Computed values

Calculations on the gas-phase dissociative ionization e⁻ + BMe2(OiPr) → BMe(OiPr)⁺ + CH3 + 2 e⁻ with r2SCAN-D4//ωB97X-D3(BJ) (remark: not checked against measurements) yield a 0 K thermochemical threshold energy of 9.57 eV. Calculations on COS/H(1 ML, fcc)/Ru(0001) (coverage 0.99 per nm², reacted: CHSO (with H from the surface, on Ru)) with r2SCAN+rVV10 (remark: not checked against measurements; other products may be lower) yield a ΔE_ads, reactive, from the gas phase (exothermic < 0) of -0.78 eV. Calculations on the initial uptake of Si2Cl6 after the inhibitor (dimethylamino)trimethylsilane (100 Pa; a layer with a one-molecule gap in each cell wherever it stays, which leaves SiOCH with none) on Si(100)-(2×1), with one H on each dimer atom versus methylated amorphous SiO2 (a model of SiOCH), with 2.8 Si-CH3 and 1.4 OH per nm² (precursor at 10 Pa) with transition-state theory on rev-vdW-DF2//r2SCAN+rVV10 (no better than guessing on published processes) (remark: this method missed its lab check on sticking probabilities; first steps on ideal surfaces, not a film's selectivity; one patch of a glass that a learned potential made; the limits are for a further step that takes 1 s or no time; the slab may have a lower form; this approach missed its lab check on selectivity) yield a lower limit of the log10 uptake rate ratio (H-terminated Si/SiOCH) at 250 °C of -7.6, a lower limit of the log10 uptake rate ratio (H-terminated Si/SiOCH) at 400 °C of -5.6, a lower limit of the log10 uptake rate ratio (H-terminated Si/SiOCH) at 550 °C of -4.4, an upper bound on log10 of the ratio of the uptake rate on H-terminated Si to that on SiOCH at 250 °C of -4.5, an upper bound on log10 of the ratio of the uptake rate on H-terminated Si to that on SiOCH at 400 °C of -3.2 and an upper bound on log10 of the ratio of the uptake rate on H-terminated Si to that on SiOCH at 550 °C of -2.4. Calculations on AlN (wurtzite), In content 4.17% and Gd content 4.17% of cation sites (stress-free, one quasi-random Al44In2Gd2N48 cell) with DFT-HSE06 yield a √(C_33^D/ρ) of 9.92 km s⁻¹. With ωB97M(2)//PBE0-D3(BJ), we obtain for the gas-phase reaction InMe2(vinyl) → InHMe2 + C2H2 (remark: not checked against measurements) a ΔrH(298 K) of 155.7 kJ mol⁻¹. With ωB97M-V//ωB97X-D3(BJ), we obtain for the gas-phase dissociation MnOCl2 → MnOCl + Cl (remark: not checked against measurements; spin-contaminated) a 0 K bond dissociation energy of 2.70 eV. Calculations on a Cl atom (in ClMoO2; bonded to Mo) of the adsorbed product of the step Si-H* + MoO2Cl2 → Si-MoO2Cl* + HCl on Si0.5Ge0.5(100)-(2×1), with one H on each dimer atom (coverage 0.82 per nm²) with HSE06 ΔSCF on r2SCAN+rVV10 geometries (remark: its lab check passed, but had no case like this; one random arrangement of the alloy; the product may have lower forms; less sure, as electrons probably drifted into a level that the hole pulls down) yield a Cl 2p3/2 binding energy (referenced to the vacuum level of the adsorbate-free surface, calibrated to one measured line) of 203.84 eV. With rev-vdW-DF2, we obtain for Au on Se's site in free-standing monolayer 2H-WSe2 (remark: a lower bound, as the guest's own compounds aren't counted; not checked against measurements) a formation energy at q = 0 under tungsten-rich conditions with face-centered cubic gold as the Au source of 2.47 eV and a formation energy at q = 0 under selenium-rich conditions with face-centered cubic gold as the Au source of 3.21 eV. With r2SCAN+rVV10, we obtain for the reaction [C7H5O2]* + Ru(tmm)(CO)3 → [C7H5O2]Ru(tmm)(CO)2* + CO (Ru(tmm)(CO)3 = tricarbonyl(trimethylenemethane)ruthenium) at a full inhibitor layer of benzoic acid (bound by PhCOOH + NH2* → C7H5O2* + NH3; 4.3 per nm²), less one molecule per cell, on a-Si3N4 with an areal density of 4.3 per nm² for NH2 and 4.3 per nm² for NH (1.16 nm² cell) (remark: one patch of a glass that a learned potential made; the slab has a lower form) a net Bader charge of the reacting O atom at the TS of -1.21 e, a net Bader charge of the reacting Ru atom at the TS of 0.89 e and a net Bader charge of the reacting C atom at the TS of 1.14 e. Calculations on a C atom (bonded to H and 2 C, and to Ir of the surface) of intact adsorbed hexafluoroacetylacetone (enol) on Ir(111)-(2×2)-O (θ = 1/4, fcc sites) (coverage 0.98 per nm²) with r2SCAN ΔSCF on r2SCAN+rVV10 geometries (remark: its lab check passed, but had no case like this; a bond of the surface opens) yield a C 1s BE (vs. E_F, one-point calibration to experiment) of 283.99 eV. With HSE06 on r2SCAN geometries, we obtain for an O atom (bonded to 2 In, 1 Ga and 1 Zn; 3.14 Å from the defect) at an O vacancy holding one H (charge +1; as H on metal; the missing O was bonded to 1 In, 1 Ga and 2 Zn; nearest metals Zn at 1.6 Å, In at 2.0 Å, Ga at 2.5 Å, Zn at 3.1 Å and Zn at 3.3 Å) in amorphous In-Ga-Zn oxide (In:Ga:Zn = 1:1:2) (remark: such values missed their lab check; a learned potential made the glass; includes a lasting rearrangement of the glass) a C_Q (e²qQ/h) of ¹⁷O of -3.68 MHz. With DFT-r2SCAN, we obtain for an O atom (bonded to 3 In and 1 Zn; 3.86 Å from the defect) at an O vacancy holding one H (charge +1; as H on metal; the missing O was bonded to 4 In and 1 Zn; nearest metals Zn at 1.9 Å, In at 2.4 Å, In at 2.6 Å, In at 2.8 Å and In at 2.8 Å) in a-InZnO (In:Zn = 5:1) (remark: such values missed their lab check; a learned potential made the glass) a C_Q (e²qQ/h) of ¹⁷O of -1.78 MHz and an electric field gradient asymmetry parameter of 0.64. Calculations on a pair of neutral He and Y atoms in vacuum (lowest electronic state found, head-on collision, by centre-of-mass energy) with scalar-relativistic LDA (remark: not checked against measurements) yield a turning-point distance for a collision energy of 1000 eV of 0.2523 angstrom and a turning-point distance for a collision energy of 3000 eV of 0.1429 angstrom. Calculations on the monoclinic polymorph of HfO2 (space group P21/c) (clamped to the polar phase's (001) plane at -3% biaxial strain, in its own lowest orientation) with DFT-r2SCAN (remark: not checked against measurements) yield an ε_r^S (static, mean) of 16.6, a clamped out-of-plane static dielectric constant with the long axis normal to the film and the 2-fold axis in-plane of 14.5, an average high-frequency dielectric constant ε_∞ of 4.59, a smallest principal component of the clamped static dielectric tensor of 14.0, an intermediate principal clamped static permittivity ε^S of 17.4 and a largest principal static dielectric constant at fixed strain of 18.4. Calculations on isolated Ti atom on substrate-free 1H-MoS2 single layer with a same-side S vacancy pair on nearest-neighbour sites of the upper face with rev-vdW-DF2 on r2SCAN+rVV10 geometries (remark: not checked against measurements; from below, a trap on the path costs more to leave) yield a ΔE‡ for downward passage through the sheet, relative to the landing site on the upper face of 3.06 eV and a penetration barrier from below, relative to the landing site of 0.93 eV. With LAK on r2SCAN geometries, we obtain for an O atom (bonded to 1 In, 1 Ga and 1 Zn; 3.51 Å from the defect) at an O vacancy (charge +2; the missing O was bonded to 2 In and 1 Ga; nearest metals In at 2.3 Å, In at 2.5 Å, Ga at 3.0 Å, In at 3.2 Å and Ga at 3.4 Å) in amorphous InGaZnO4 (a-InGaZnO4) (remark: such values missed their lab check; a learned potential made the glass) a C_Q (e²qQ/h) of ¹⁷O of 4.66 MHz.